According to optB88-vdW, hexagonal NiCoSi (P6₃/mmc, #194) (remark: doubtful: the average over energy may be far from the value at the Fermi level itself, and can even change the other way) has a density of states within about 0.2 eV of the Fermi level of 0.715 states/eV per atom.
According to mBEEF, orthorhombic Al₄RhNi (Cmmm, #65) has a density of states within about 0.2 eV of the Fermi level of 0.232 states/eV per atom.
At the r2SCAN meta-GGA level, monoclinic TiNiScSi₂ (C2/m, #12) shows a density of states within about 0.2 eV of the Fermi level of 0.499 states/eV per atom.
According to DFT (PBEsol), Sn2C3 (R3m) (at 2 GPa) has a density of states within about 0.2 eV of the Fermi level of 0.174 states/eV per atom.
At the r²SCAN+SOC level, orthorhombic Al₃Rh₅ (Cmmm, #65) ((010) in-plane biaxial strain of +2%) shows a density of states within about 0.2 eV of the Fermi level of 0.580 states/eV per atom.
According to DFT (PBEsol), tetragonal In₂PdLaSi (I4mm, #107) has a density of states within about 0.2 eV of the Fermi level of 0.294 states/eV per atom.
At the DFT-LDA level, hexagonal BiPd₂Te (P6̄m2, #187) (under uniaxial strain of -2.4% in the [11̄00] direction) shows a density of states within about 0.2 eV of the Fermi level of 0.510 states/eV per atom and a mean Fermi velocity of 5.896 10⁵ m/s.
According to r2SCAN meta-GGA, rhombohedral InSr (R3̄m, #166) (starting model isostructural with CuPt) has a density of states within about 0.2 eV of the Fermi level of 0.876 states/eV per atom, a mean Fermi velocity of 5.229 10⁵ m/s, an elastic constant C11 of 31.28 GPa, an elastic constant C12 of 15.23 GPa, an elastic constant C13 of 18.71 GPa and an elastic constant C33 of 62.18 GPa.